DFT results

rev-vdW-DF2 gives a stack of two α-In2Se3-type In2S3 quintuple layers in the AcBbA BcCaB configuration with their tetrahedrally coordinated sides toward the van der Waals gap (biaxially strained by +4%, stacking written from the bottom layer up, anion sites capitalized) (remark: not checked against measurements) an interlayer spacing between the facing atomic planes of 2.864 Å, an electrostatic potential step (vacuum above minus below) of 58.4 mV, an interlayer shear mode of rigid layers of 17.1 cm-1, an interlayer breathing mode of rigid layers of 26.1 cm-1 and a mean electrostatic potential at the upper layer's atoms minus the lower's of 57.5 mV.

HSE06-D3(BJ)//r2SCAN+rVV10 gives the ligand transfer F* + SnCl4 → Cl* + SnFCl3, which hands Cl to a top Hf atom (originally bonded to 5 F and 3 O) on fluorinated monoclinic HfO2(-111), with 18.3 F per nm² (1.31 nm² cell) (remark: r2SCAN+rVV10 missed its lab check on barriers; a higher saddle may lie on the way; a lower path may exist; the saddle may be that of another motion; the starting site has a lower form; the surface is metastable, as it has a lower form) an activation barrier (from the adsorbed state) of 0.70 eV, a transition-state energy (relative to the separated reactants) of 0.01 eV and a reverse barrier (from the adsorbed products) of 0.65 eV.